crystal & case & method & remark & result \\
\hline
non-crystalline In-Ga oxide of metal composition In:Ga = 2:1 & In atom (with a share of the trapped electrons; neighbours O at 2.16, 2.25, 2.25 and 2.27 Å; nearest metal In at 2.86 Å; 1.89 Å from the defect) at an O vacancy holding one H (charge -1; as H on metal; the missing O was bonded to 3 In and 1 Ga; nearest metals In at 1.9 Å, Ga at 2.1 Å, In at 2.1 Å, In at 2.6 Å and In at 3.3 Å) & HSE06 ΔSCF on r2SCAN geometries & not checked against measurements; a learned potential made the glass; the structure isn't a minimum in HSE06; it may ionize in a larger cell; metals trap two of the electrons, and in HSE06 such forms are almost never as stable as charge +1; without the cell's charged background, about 0.2 eV higher per unit of positive charge & core-level In 3d binding-energy shift (relative to its element's mean in the defect-free film) -0.45 eV \\
amorphous SiO2 on amorphous InGaZnO4 (model 2) & In atom (bonded to 5 O at 1.99 to 2.39 Å; 4.2 Å from the defect's centre; 1.2 Å into the amorphous InGaZnO4 from the interface) at N on O's site with added H (charge +6; 0.2 Å into the amorphous InGaZnO4 from the interface) in a stack & r2SCAN ΔSCF on HSE06 geometries & atoms' shifts narrowly missed their lab check; one small model of the interface; includes a wider rearrangement of the stack; an unsure alignment; a final state kept from drawing electrons into an empty level & core-level In 3d binding-energy shift (relative to the same atom without the defect) 1.35 eV \\
amorphous form of In2O3 & In atom (neighbours O at 2.14, 2.20, 2.20, 2.34 and 2.41 Å; H at 1.79 Å; nearest metal In at 3.18 Å; 1.79 Å from the defect) at an O vacancy holding two H (charge 0; as two H on metals; the missing O was bonded to 3 In; nearest metals In at 2.2 Å, In at 2.3 Å, In at 2.4 Å, In at 3.2 Å and In at 3.2 Å) & r2SCAN ΔSCF & not checked against measurements; a learned potential made the glass & core-level In 3d binding-energy shift (relative to its element's mean in the defect-free film) 0.07 eV \\
amorphous indium gallium zinc oxide with an atomic ratio of In:Ga:Zn = 4:1:1 & nearest metal to an H on metal at interstitial H (charge -1) & HSE06 ΔSCF on r2SCAN geometries & not checked against measurements; a learned potential made the glass; without the cell's charged background, about 0.2 eV higher per unit of positive charge; some sites aren't minima in HSE06; some sites include a lasting rearrangement of the glass; most sites probably have a lower form & core-level In 3d binding-energy shift (relative to its element's mean in the defect-free film, mean over 15 sites where that is In) -0.10 eV; core-level In 3d binding-energy shift (relative to its element's mean in the defect-free film, lowest of 15 sites where that is In) -0.45 eV; core-level In 3d binding-energy shift (relative to its element's mean in the defect-free film, highest of 15 sites where that is In) 0.21 eV; core-level In 3d binding-energy shift (relative to its element's mean in the defect-free film, mean over the 9 sites where it's bonded to 4 O and 1 H) -0.07 eV \\
amorphous In-Ga-Zn oxide (In:Ga:Zn = 3:1:1) & In atom (neighbours O at 2.07, 2.08, 2.10, 2.13 and 2.23 Å; nearest metal Zn at 3.05 Å; 2.74 Å from the defect) at interstitial H (charge +1; as a hydroxyl; nearest metals In at 2.6 Å, Ga at 2.7 Å, In at 2.7 Å, In at 2.9 Å and In at 3.0 Å) & HSE06 ΔSCF on r2SCAN geometries & not checked against measurements; a learned potential made the glass; without the cell's charged background, about 0.2 eV higher per unit of positive charge & core-level In 3d binding-energy shift (relative to its element's mean in the defect-free film) 0.53 eV \\